{"compound": "monoclinic HfO2", "space_group": "P21/c", "system": "Pd_Hf, net spin 1 μB at charge -1 and 0 μB at charge -2, in a metastable form at charge -1", "method": "DD-r2SCAN", "remark": "a lower electronic state was found; such values missed their lab check", "relaxation energy in charge state -1, from the equilibrium geometry of charge state -2 [eV]": 1.03, "Huang–Rhys factor for lattice relaxation after the charge-state change -2 → -1, evaluated in charge state -1": 49, "accepting-mode phonon energy ħΩ for charge state -1, along the -1/-2 configuration coordinate [meV]": 16, "relaxation energy in charge state -2, from the equilibrium geometry of charge state -1 [eV]": 1.78, "Huang–Rhys factor for lattice relaxation after the charge-state change -1 → -2, evaluated in charge state -2": 71, "accepting-mode phonon energy ħΩ for charge state -2, along the -1/-2 configuration coordinate [meV]": 22}